With r²SCAN, we obtain for rhombohedral Eu2BN2Cl (R-3m, #166) a magnetization M of 2.3 μB/atom.

Calculations on hexagonal SnNi6Fe (P-6m2, #187) with r²SCAN yield a magnetization M of 0.8 μB/atom.

Calculations on tetragonal Ga10Ru3Yb2 (P4/mbm, #127) with r²SCAN yield a magnetization M of 0.0 μB/atom.

Calculations on trigonal CrCsTe2O8 (P-3, #147) with r²SCAN yield a magnetization M of 0.0 μB/atom.

With r²SCAN, we obtain for tetragonal CoWTi2 (P4/mmm, #123) a magnetization M of 0.0 μB/atom.

With r²SCAN+rVV10, we obtain for rhombohedral NpSc3Cs3S8 (R-3m, #166) a magnetization M of 0.0 μB/atom.

Calculations on hexagonal Ni12Ce2As7 (P-6, #174) with r²SCAN yield a magnetization M of 0.1 μB/atom.

Calculations on KNi4(PO4)3 (Pnnm) with r²SCAN+U yield a magnetization M of 0.2 μB/atom.